Simulation summary

We ran DFT (PBEsol) on AlBN$_{2}$ [P$\bar{4}$m2, #115] ((110) biaxial strain, ε = +0.75%) and found that its min. optical phonon freq. at Γ (imag. as negative) is 418.1 cm⁻¹, its κ$_{l}$,avg (300 K) is 110.5 W m-1 K-1, its 300 K lattice thermal conductivity (LTC) transverse to the c axis is 116.7 W m-1 K-1, its phonon thermal conductivity along the c-axis at 300 K is 97.92 W m-1 K-1 and its directionally averaged lattice thermal conductivity at 300 K without isotope scattering is 113.1 W m-1 K-1.

We ran DFT (PBEsol) on MgCu$_{2}$SiSeTe$_{3}$ [Cm, #8] (remark: without LO-TO splitting) and found that its highest-frequency Γ mode without LO–TO splitting is 365 cm⁻¹.

We ran r2SCAN meta-GGA on HgAg$_{2}$GeSe$_{3}$Te [Cm, #8] and found that its shortest Ag–X distance (X in the first shell) is 2.619 angstrom and its distance from Ag to its farthest first-shell neighbor is 2.787 angstrom.

We ran DFT (PBEsol) on aluminum antimonate (AlSbO$_{4}$) [P2/c, #13] and found that its average volume per atom is 10.1 Å³/atom.

We ran r2SCAN meta-GGA on ordered In$_{0.75}$Ga$_{0.25}$P$_{0.75}$As$_{0.25}$ [Pm, #6] ((001) biaxial strain, ε = -1.5%) and found that its average volume per atom is 24.4 Å³/atom.

We ran DFT (PBEsol) on wurtzite CdSe [P63mc] (at 2 GPa) and found that its min. optical phonon freq. at Γ (imag. as negative) is 24.66 cm⁻¹.

When Zn$_{2}$LuSbSO$_{5}$ [P1, #1] is calculated with DFT (PBEsol), the bulk modulus K is 143 GPa.

We ran vdW-DF2 on SrSnTeO6 [P312] and found that its c$_{13}$ is 45.37 GPa, its c$_{33}$ is 90.85 GPa, its c$_{44}$ is 39.03 GPa, its polycrystalline Poisson's ratio ν (Hill average) is 0.282, its longitudinal wave speed c$_{L}$ in a polycrystal is 5.284 km s⁻¹ and its aggregate shear-wave velocity V$_{S}$ is 2.911 km s⁻¹.